Formula  System  Method  Remark  Result
vacuum-separated HfO$_2$ (111) slab containing 8 cation planes and constructed from the non-centrosymmetric orthorhombic structure (space group Pca2_1)  polar axis c, with 4 H2O taken up on each face per 45 Å² cell  r2SCAN+rVV10  not checked against measurements  mean Bader charge of the cations in cation layer 1 from the face the polarization points toward 2.66 e; mean Bader charge of the cations in cation layer 2 from the face the polarization points toward 2.66 e; mean Bader charge of the cations in cation layer 3 from the face the polarization points toward 2.66 e; mean Bader charge of the cations in cation layer 4 from the face the polarization points toward 2.66 e; mean Bader charge of the cations in cation layer 5 from the face the polarization points toward 2.66 e; mean Bader charge of the cations in cation layer 6 from the face the polarization points toward 2.66 e
substrate-free Hf$_{0.5}$Zr$_{0.5}$O$_2$ film 5 cation layers thick, cut parallel to the (111) plane of the monoclinic P21/c crystal  Hf and Zr in alternate planes, with 4 × (O added as a peroxide) on each face per 49 Å² cell  r2SCAN+rVV10  not checked against measurements  avg. cation Bader charge, cation layer no. 1 from higher-vacuum-level surface 2.64 e; avg. cation Bader charge, cation layer no. 2 from higher-vacuum-level surface 2.66 e; avg. cation Bader charge, cation layer no. 3 from higher-vacuum-level surface 2.67 e; avg. cation Bader charge, cation layer no. 4 from higher-vacuum-level surface 2.66 e; avg. cation Bader charge, cation layer no. 5 from higher-vacuum-level surface 2.64 e